Computed values

Formula & Symmetry & System & measured & Functional & Result \\
\hline
BaCo2Si2 & P21/c & - & - & r2SCAN & calculated density 5.73 g/cc; E_hull (compound itself excluded from the hull) 49 meV atom⁻¹; crystal binding energy relative to isolated atoms 4.55 eV atom⁻¹; DOS at E_F 0.44 per eV per atom \\
Lu12Zr11PO41N & Cm & - & - & r2SCAN & calculated density 6.20 g/cc; E_hull (compound itself excluded from the hull) 138 meV atom⁻¹; crystal binding energy relative to isolated atoms 7.20 eV atom⁻¹ \\
Li8Cd2As2Se3 & R-3m & - & - & r2SCAN+rVV10 & calculated density 3.89 g/cc; E_hull (compound itself excluded from the hull) 23 meV atom⁻¹; crystal binding energy relative to isolated atoms 3.05 eV atom⁻¹ \\
Al2Si2O7 & C2/c & - & Al2Si2O7 (metakaolinite): density 2.6 g/cm³ (298 K) & r2SCAN & calculated density 3.19 g/cc; E_hull (compound itself excluded from the hull) 8 meV atom⁻¹; crystal binding energy relative to isolated atoms 6.46 eV atom⁻¹ \\
Hf9Hg5C8 & P-3m1 & - & - & r2SCAN & calculated density 12.87 g/cc; E_hull (compound itself excluded from the hull) 14 meV atom⁻¹; crystal binding energy relative to isolated atoms 6.29 eV atom⁻¹; DOS at E_F 0.27 per eV per atom \\
BaGeN2 & Cmce & - & - & r2SCAN & calculated density 5.96 g/cc; E_hull (compound itself excluded from the hull) -85 meV atom⁻¹; crystal binding energy relative to isolated atoms 4.56 eV atom⁻¹ \\
PbSnF8 & C2/m & - & - & r2SCAN+rVV10 & calculated density 6.23 g/cc; E_hull (compound itself excluded from the hull) 23 meV atom⁻¹; crystal binding energy relative to isolated atoms 3.73 eV atom⁻¹ \\
Li2SrAl2O2N2 & P42/m & - & - & r2SCAN & calculated density 3.57 g/cc; E_hull (compound itself excluded from the hull) 10 meV atom⁻¹; crystal binding energy relative to isolated atoms 5.08 eV atom⁻¹ \\
MgCdIn4Se4S4 & F-43m & - & - & r2SCAN+rVV10 & calculated density 5.08 g/cc; crystal binding energy relative to isolated atoms 3.49 eV atom⁻¹ \\
Sn2SeS3 & R-3m & - & - & r2SCAN+rVV10 & calculated density 4.74 g/cc; E_hull (compound itself excluded from the hull) 6 meV atom⁻¹; crystal binding energy relative to isolated atoms 3.64 eV atom⁻¹ \\
KTi4O3N2 & P-6m2 & - & - & r2SCAN+rVV10 & calculated density 4.83 g/cc; crystal binding energy relative to isolated atoms 6.32 eV atom⁻¹; DOS at E_F 0.335 per eV per atom \\
InAl2AsP2 & Cmc21 & - & - & r2SCAN+rVV10 & calculated density 3.73 g/cc; E_hull (compound itself excluded from the hull) 29 meV atom⁻¹; crystal binding energy relative to isolated atoms 3.96 eV atom⁻¹ \\
CaYNi4 & R-3m & - & - & r2SCAN & calculated density 6.68 g/cc; E_hull (compound itself excluded from the hull) 27 meV atom⁻¹; crystal binding energy relative to isolated atoms 4.38 eV atom⁻¹; DOS at E_F 0.97 per eV per atom \\
BiMgSbO6 & P42nm & - & - & r2SCAN+rVV10 & calculated density 7.02 g/cc; E_hull (compound itself excluded from the hull) 11 meV atom⁻¹; crystal binding energy relative to isolated atoms 4.43 eV atom⁻¹ \\
Nb2N3 & Pnma & - & - & r2SCAN & calculated density 7.57 g/cc; E_hull (compound itself excluded from the hull) 13 meV atom⁻¹; crystal binding energy relative to isolated atoms 6.57 eV atom⁻¹; DOS at E_F 0.24 per eV per atom \\
Nb4Co5Sb5 & I-4 & - & - & r2SCAN+rVV10 & calculated density 8.39 g/cc; E_hull (compound itself excluded from the hull) -135 meV atom⁻¹; crystal binding energy relative to isolated atoms 5.08 eV atom⁻¹ \\
MgInAlAs2Te & P63mc & - & - & r2SCAN+rVV10 & calculated density 4.42 g/cc; crystal binding energy relative to isolated atoms 3.41 eV atom⁻¹ \\
BiScO4 & P2/c & - & - & r2SCAN+rVV10 & calculated density 7.03 g/cc; E_hull (compound itself excluded from the hull) 20 meV atom⁻¹; crystal binding energy relative to isolated atoms 5.20 eV atom⁻¹ \\
Cu12AsSe5 & P1 & - & - & PBEsol & calculated density 7.14 g/cc; E_hull (compound itself excluded from the hull) 36 meV atom⁻¹; DOS at E_F 0.25 per eV per atom \\
Cd3(CO3)2 & P-1 & - & - & r2SCAN & calculated density 4.86 g/cc; crystal binding energy relative to isolated atoms 4.49 eV atom⁻¹ \\
CuReO4 & Pnma & - & CuReO4 (phase not stated): density 5.7 g/cm³ & r2SCAN+U+rVV10 & calculated density 6.35 g/cc; E_hull (compound itself excluded from the hull) 26 meV atom⁻¹ \\
Ca8Mn15BeP16 & P1 & - & - & r2SCAN & calculated density 3.56 g/cc; E_hull (compound itself excluded from the hull) 7 meV atom⁻¹; crystal binding energy relative to isolated atoms 4.05 eV atom⁻¹ \\
Co2Sn3Te3 & R-3 & - & CoSn1.5Te1.5 (alloy, trigonal, R-3): density 7.5 g/cm³ (calculated from X-ray cell) & r2SCAN+rVV10 & calculated density 7.56 g/cc; E_hull (compound itself excluded from the hull) -26 meV atom⁻¹; crystal binding energy relative to isolated atoms 3.73 eV atom⁻¹ \\
Ba2P2S6 & P-1 & ISPIN = 1 & - & r2SCAN+rVV10 & calculated density 3.50 g/cc; crystal binding energy relative to isolated atoms 4.39 eV atom⁻¹ \\